formula & space group & method & result \\
\hline
Tb2CoS2O14Te2 & P-1 & r²SCAN+U & stiffness matrix element C24 0.8 GPa; stiffness matrix element C25 -10.7 GPa; stiffness matrix element C26 -1.7 GPa; stiffness matrix element C34 9.7 GPa; stiffness matrix element C35 -4.1 GPa; stiffness matrix element C36 11.9 GPa \\
GaAuRh2 & P4/mmm & r2SCAN & volume-specific absorption cross-section σ_abs/V of a small sphere in H₂O (400–700 nm) 16 μm²/μm³; volume-specific absorption cross-section σ_abs/V of a small sphere in H₂O (700–1350 nm) 5.5 μm²/μm³ \\
PuBaRb2F8 & I-4m2 & r²SCAN+U & ΔH_f -3.7 eV per atom \\
MnEr6Te2 & P-62m & r²SCAN+rVV10 & V/N 26 Å³ per atom \\